Task: estimate the rev-vdW-DF2 on r2SCAN+rVV10 geometries result for one Co atom on free-standing graphene with a single C vacancy (remark: the same calculation in r2SCAN+rVV10 missed its lab check).
Answer: binding energy (at its deepest site, against the free atom, positive if bound) 7.58 eV, energy relative to the free atom (at the transition state for passing through) -4.93 eV, energy relative to an adatom on the pristine sheet (at its deepest site) -6.80 eV and energy relative to an adatom on the pristine sheet (at the transition state for passing through) -4.15 eV

Q: What does PBE0-D3(BJ)//ωB97X-D3(BJ) give for gaseous Rh(hfac)⁻ (doublet, anion of: (hexafluoroacetylacetonato)rhodium)?
A: The electronic energy of the quartet relative to the doublet is 0.44 eV.

Q: What does DFT (PBEsol) give for wurtzite AlN with Zr on 6.25% of the cation sites and compensating vacancies on 2.08% of the cation sites ((0001) film at +2% biaxial strain, one quasi-random Al44Zr3N48 cell) (remark: not checked against measurements)?
A: The lattice constant a is 3.221 Å and the lattice constant c is 4.879 Å.

Task: estimate the r2SCAN meta-GGA result for CsC8 [P6/mmm] (geometry optimized at the r²SCAN level).
Answer: ballistic conductance per area (across the (0001) plane) 0.0827 ×10¹⁵ S/m², ballistic conductance per area (across the (10-10) plane) 0.412 ×10¹⁵ S/m², ballistic conductance per area (across the (11-20) plane) 0.428 ×10¹⁵ S/m² and ballistic conductance per area (across the (10-11) plane) 0.342 ×10¹⁵ S/m²

Task: estimate the PBEsol on r2SCAN geometries result for the (0001) I2 intrinsic stacking fault in ZnS [P63mc].
Answer: fault energy -14.0 mJ/m²

Q: What does r2SCAN ΔSCF on r2SCAN+rVV10 geometries give for a Mo atom (bonded to 2 O and 2 Cl, and to 2 O of the surface) of intact adsorbed MoO2Cl2 on bare monoclinic HfO2(001) (coverage 0.95 per nm²) (remark: its lab check passed, but had no case like this; the surface is metastable, as it has a lower form; partly dissociated, with a bond stretched by over 18%; its calibration, in a metal, may not carry over; at best metastable, as a reacted form is lower; a bond of the surface opens; less sure, as electrons probably drifted into a level that the hole pulls down; functionals disagree widely; less sure for a transition metal in a compound)?
A: The core-level Mo 3d5/2 binding energy (from the vacuum level of the adsorbate-free surface, calibrated to one measured line) is 238.09 eV.

Q: What does harmonic transition-state theory on RPBE//rev-vdW-DF2 give for the elementary step Ru(CH3C(CH)CHC(CH2)CH3)(ads) → Ru(ads) + CH3C(CH)CHC(CH2)CH3(ads) on the Ru(10-15) surface (remark: the barrier may be far too high, as the path may not begin at the reactant's lowest pose)?
A: The log10 of the forward rate constant in s⁻¹ (200 °C) is -1.6, the log10 of the forward rate constant in s⁻¹ (300 °C) is 1.0, the log10 of the forward rate constant in s⁻¹ (400 °C) is 2.9 and the log10 of the backward rate constant in s⁻¹ (300 °C, per site at unit coverages) is 6.7.

Task: estimate the PBE0-D3(BJ)//ωB97X-D3(BJ) result for gaseous AgO (name: silver monoxide) (remark: not checked against measurements).
Answer: vertical ionization energy 9.05 eV, adiabatic ionization energy 8.93 eV, vertical electron affinity 1.24 eV, adiabatic electron affinity 1.28 eV and anion vertical detachment energy 1.34 eV

Task: estimate the RPBE//rev-vdW-DF2 result for AlClF2(a) → AlClF(a) + F(a) on IrAl(110)-Al/Ir (remark: this method puts whole depositions too far uphill).
Answer: reaction energy (each species adsorbed separately) 0.58 eV

Task: estimate the r2SCAN meta-GGA result for LiNbO3 [R3c] (LiNbO3 structure, (10-10) biaxial tension, equal in-plane strains, zero out-of-plane normal stress).
Answer: distance between the Li-O neighbours that the load stretches most (at 0% biaxial strain) 2.049 Å, distance between the Li-O neighbours that the load stretches most (at 0.8% biaxial strain) 2.076 Å, distance between the Li-O neighbours that the load stretches most (at 2% biaxial strain) 2.121 Å, distance between the Li-O neighbours that the load stretches most (at 4% biaxial strain) 2.219 Å, distance between the Li-O neighbours that the load stretches most (at 5% biaxial strain) 2.305 Å and distance between the Li-O neighbours that the load stretches most (at 6% biaxial strain) 2.425 Å

Task: estimate the LAK on r2SCAN geometries result for a Ga atom (bonded to 4 O; 2.49 Å from the defect) at interstitial H (charge -1; as H on metal; nearest metals Zn at 1.7 Å, Ga at 1.9 Å, Ga at 2.5 Å, Ga at 2.8 Å and Zn at 3.1 Å) in amorphous In-Ga-Zn oxide (In:Ga:Zn = 1:2:1) (remark: such values missed their lab check; a learned potential made the glass; usually not the lowest form at this charge; includes a lasting rearrangement of the glass).
Answer: quadrupole coupling C_Q of ⁷¹Ga 26.7 MHz

Task: estimate the ωB97M(2) with measured sublimation enthalpies and rev-vdW-DF2's formation energy of the solid result for the reaction Ni(acac)2(g) + SiH2Cl2(g) → NiSi(s) + 3 C2H2(g) + 4 CO(g) + 4 H2(g) + 2 HCl(g) (acac: acetylacetonate) (remark: the same calculation in ωB97M-V missed its lab check).
Answer: reaction enthalpy at 298 K 11.28 eV

Q: What does r2SCAN+rVV10 give for the reaction ZnEt2 → ZnEt* + Et* (dissociative adsorption) on pristine Cu(111) surface (0.88 nm² supercell) (remark: this method missed its lab check on barriers; no saddle was found; the barrier from the intact adsorbed state is unknown)?
A: The activation barrier (from the start of the path) is 0.00 eV.

Q: What does HSE06+rVV10 on r2SCAN+rVV10 geometries give for single Re atom on free-standing ML 1H-WS2 with one empty S column (remark: the same calculation in r2SCAN+rVV10 missed its lab check; a second code binds it more weakly)?
A: The binding energy (at its deepest site, against the free atom, positive if bound) is 4.27 eV and the energy relative to the free atom (at the transition state for passing through) is -1.25 eV.

Task: estimate the RPBE result for NH adsorbed on TiN(111), with a full layer of NH in the places of the next N (non-dissociative adsorption, θ = 1.08 nm⁻²) (remark: an idealized termination; a bond of the surface opens).
Answer: shortest bond from adsorbate N to surface Ti 1.72 Å

Q: What does r2SCAN-D4//PBE0-D3(BJ) give for the gas-phase reaction TiCl3(NHiPr) → TiCl3(NH2) + propene (remark: not checked against measurements)?
A: The reaction enthalpy at 298 K is 88.8 kJ/mol.

Task: estimate the ωB97M-V//ωB97X-D3(BJ) result for the gas-phase ion-pair formation e⁻ + IrF2(OH) → IrF2⁺ + OH⁻ + e⁻ (remark: not checked against measurements).
Answer: thermochemical threshold energy at 0 K 11.43 eV

Task: estimate the ωB97X-D3(BJ) result for gaseous MoO2(Me-amd)2 (name: bis(N,N'-dimethylacetamidinato)dioxomolybdenum).
Answer: zero-point energy 7.383 eV

Q: What does HSE06 on r2SCAN geometries give for a Zn atom (bonded to 4 O; 3.01 Å from the defect) at interstitial H (charge -1; as H on metal; nearest metals Zn at 1.7 Å, Zn at 1.9 Å, Zn at 2.1 Å, Ga at 2.7 Å and Zn at 2.7 Å) in amorphous InGaZnO4 with a low mass density of 5.53 g cm⁻³ (remark: such values missed their lab check; a learned potential made the glass; usually not the lowest form at this charge)?
A: The quadrupole coupling C_Q of ⁶⁷Zn is 30.3 MHz.

Q: What does rev-vdW-DF2 give for SiN* → N* + Si* on Rh(111) (remark: this method missed its lab check)?
A: The activation barrier from the adsorbed reactant is 0.29 eV.

Task: estimate the r2SCAN+rVV10 result for AlCl3 adsorbed on amorphous SiO2 with 4.1 OH/nm² (surface cell area 1.45 nm²) (remark: one patch of a glass that a learned potential made; the reference surface relaxed to a lower form; the slab has a lower form).
Answer: shortest distance from the molecule's Al to the surface's O 1.85 Å, shortest distance from the molecule's Cl to the surface's H 2.28 Å, elongation of the molecule's most stretched Al-Cl bond on adsorption 4 % and net Bader charge of the adsorbed molecule 0.02 e

Q: What does HSE06 on r2SCAN geometries give for an O atom (bonded to 1 In and 3 Zn; to 1 In and 4 Zn without the defect; 2.80 Å from the defect) at an O vacancy holding one H (charge +1; as H on metal; the missing O was bonded to 2 In and 2 Zn; nearest metals Zn at 1.8 Å, In at 2.2 Å, In at 2.4 Å, Zn at 2.6 Å and Zn at 3.0 Å) in non-crystalline In-Zn oxide of metal composition In:Zn = 1:3 (remark: such values missed their lab check; a learned potential made the glass; the sign means little, as η is near 1)?
A: The quadrupole coupling C_Q of ¹⁷O is -3.81 MHz.

Task: estimate the HSE06-D3//r2SCAN+rVV10 result for atomic Cl adsorbed on bare Cu2O(111) (coverage 0.81 per nm²) (remark: not checked against measurements; a self-trapped state could be lower; the gap nearly closes, so it's sensitive to the cell and method; distant slab atoms move, so it may depend on the cell's size; the surface is metastable, as it has a lower form).
Answer: adsorption energy (negative if bound) -3.02 eV and adsorption energy (against half a free Cl2 molecule) -1.71 eV

Task: estimate the PBEsol on HSE06 geometries result for an oxygen–zirconium divacancy (VO–VZr) in HfZrO4 [Pc] (polar orthorhombic phase, Hf and Zr in alternate (001) planes, charge -1, spin 1/2, on the O site with 1 Hf and 2 Zr at a mean 2.11 Å, about C1 symmetry, nucleus: O with 2 Hf at 2.10 to 2.11 Å and 1 Zr at 2.11 Å, 2.7 Å from the atom with the most spin) (remark: this charge is never the stable one).
Answer: isotropic ¹⁷O hyperfine coupling a -5.05 MHz, axial ¹⁷O hyperfine coupling b (A∥ = a + 2b) -5.31 MHz, quadrupole coupling eQVzz/h of ¹⁷O 1.13 MHz and net spin on the atom (in its Voronoi cell) 0.032 electrons

Task: estimate the transition-state theory on optB88-vdW//r2SCAN+rVV10 (no better than guessing on published processes) result for the initial uptake of isopropoxodimethylaluminium after the inhibitor acetylacetone (enol) (100 Pa; a full layer wherever it stays) on bare W(110) versus amorphous SiO2 with 4.1 OH per nm² (precursor at 10 Pa) (remark: r2SCAN+rVV10 missed its lab check on sticking probabilities; first steps on ideal surfaces, not a film's selectivity; one patch of a glass that a learned potential made; the limits are for a further step that takes 1 s or no time; the reference surface relaxed to a lower form; the slab has a lower form; this approach missed its lab check on selectivity; uptake on SiO2 may be too high; uptake on W(110) is rough).
Answer: lower limit of log10 of the uptake rate on W(110) over that on SiO2 (150 °C) -14.9, lower limit of log10 of the uptake rate on W(110) over that on SiO2 (250 °C) -15.9, lower limit of log10 of the uptake rate on W(110) over that on SiO2 (350 °C) -16.5, upper limit of log10 of the uptake rate on W(110) over that on SiO2 (150 °C) -11.4, upper limit of log10 of the uptake rate on W(110) over that on SiO2 (250 °C) -10.6 and upper limit of log10 of the uptake rate on W(110) over that on SiO2 (350 °C) -9.9

Task: estimate the DFT (PBEsol) result for wz-ZnO with a cation-site Be concentration of 25% (unstressed single-domain crystal, disorder represented by a single Zn36Be12O48 quasirandom cell) (remark: not checked against measurements).
Answer: piezoelectric constant e31 -0.58 C/m², piezoelectric constant e15 -0.42 C/m² and piezoelectric constant e31,f of a clamped film -1.05 C/m²

Task: estimate the r2SCAN-D4//ωB97X-D3(BJ) result for the gas-phase reaction Hf(CH3)2Cp2 + Si(OH)2(OSiH3)2 → Hf(OSi(OH)(OSiH3)2)(CH3)2Cp + CpH (second reactant: a molecular model of a geminal silanol; surface modeled: silica) (remark: not checked against measurements).
Answer: reaction enthalpy at 298 K -18.8 kJ/mol

Q: What does scalar-relativistic r2SCAN give for an isolated pair of neutral Cr and Nb atoms (lowest electronic state found)?
A: The highest occupied orbital energy (0.25 Å apart) is -4.75 eV, the highest occupied orbital energy (0.3 Å apart) is -5.65 eV, the highest occupied orbital energy (0.35 Å apart) is -5.65 eV, the highest occupied orbital energy (0.4 Å apart) is -5.23 eV, the highest occupied orbital energy (0.45 Å apart) is -4.63 eV and the highest occupied orbital energy (0.5 Å apart) is -3.50 eV.

Task: estimate the scalar-relativistic CCSD(T) result for an isolated pair of neutral Be and Zn atoms (lowest electronic state found, relative to the separate atoms) (remark: not checked against measurements; less sure, as one determinant describes the pair poorly).
Answer: interaction energy (2.2 Å apart) 0.464 eV

Task: estimate the LAK ΔSCF on r2SCAN geometries result for an O atom (neighbours Zn at 1.96 Å (which has 4 O), Zn at 2.09 Å (5 O), In at 2.16 Å (6 O), In at 2.18 Å (6 O)) in a-InGaZnO (In:Ga:Zn = 5:1:3) (pristine, quenched model 1) (remark: not checked against measurements; a learned potential made the glass).
Answer: core-level O 1s binding-energy shift (relative to its element's mean in the defect-free film) 0.13 eV

Q: What does r2SCAN+rVV10 give for wurtzite Al0.67Sc0.33N with Zn on 4.17% of the cation sites and Si on 4.17% of the cation sites (stress-free, one quasi-random Al28Sc16Si2Zn2N48 cell)?
A: The mean Bader charge of Al is 2.49 e, the mean Bader charge of Sc is 1.88 e, the mean Bader charge of Si is 3.12 e, the mean Bader charge of Zn is 1.08 e and the mean Bader charge of N is -2.26 e.

Q: What does r2SCAN meta-GGA give for P incorporated on the Si sublattice (PSi) in HfSiO4 [I41/amd] (μ_tot(q = -1) = 0 μB, μ_tot(q = -2) = 1 μB) (remark: it has rearranged away from the named sites; one charge is never the lowest (negative U); one charge would lose its carrier to a band; from an extrapolated curve; such values missed their lab check)?
A: The relaxation energy (charge -2, from the geometry of charge -1) is 2.11 eV and the Huang Rhys factor (charge -2, from the geometry of charge -1) is 52.